Task: estimate the vdW-DF2 result for indium at the gallium position (site 1 of 2) in AlGa2N3 in P31m (1 of 12 replaced) (remark: doubtful: it includes the strain energy of another functional's geometry).
Answer: energy of substitution 1.63 eV

Task: estimate the HSE03 result for HfMoN6Ti4(100) surface in C2/m (13.6 Å thick film).
Answer: average DOS within approximately ±0.2 eV of the Fermi level 0.257 states/eV per atom

Task: estimate the DFT (PBEsol) result for Ir2PdNi in R-3m.
Answer: calculated E_g 0.00 eV

Task: estimate the hybrid DFT (HSE06) result for GeKTe3 in P-1.
Answer: volume 37.8 A^3/atom

Q: What does hybrid DFT (HSE06) give for a (110) film of CoCuNiTi (thickness of about 8 Å, with substitution of the outermost Cu by Mo)?
A: The average DOS within approximately ±0.2 eV of the Fermi level is 0.557 states/eV per atom.

Task: estimate the r2SCAN+D4 result for Bi3Br2NaO4(110) surface in Amm2 (3.9 Å thick film).
Answer: calculated E_g 3.07 eV

Task: estimate the PET-OMat-S (machine-learned potential) result for CrN6Ta3Ti4 in C2/m.
Answer: bulk modulus B 235 GPa

Task: estimate the DFT (PBEsol) result for BaFeO6Os(11-20) surface in P312 (10.2 Å thick film) (remark: doubtful).
Answer: IP 5.27 eV

Task: estimate the BEEF-vdW result for zirconium at the hafnium position in CuHfS3Tl in Cmcm (1 of 6 replaced) (remark: doubtful: it includes the strain energy of another functional's geometry).
Answer: energy of substitution -0.05 eV

Q: What does DFT (PBEsol) give for Bi2In4S7Se in Cm?
A: The calculated E_g is 0.00 eV.

Q: What does MGGAC give for mercury at the indium position (site 3 of 4) in AlGa2In4P7 in R3m (1 of 12 replaced)?
A: The calculated HOMO-LUMO energy gap ΔE_HL is 0.000 eV.

Task: estimate the PET-MAD-S 1.6 (machine-learned potential) result for NbMoSi in Pnma.
Answer: bulk modulus B 189 GPa